{"compound": "1T-TaS2", "system": "-1% uniaxial strain along [1-100]", "method": "PBE+D3(BJ)", "⟨ε⊥⟩ [%]": 0.172}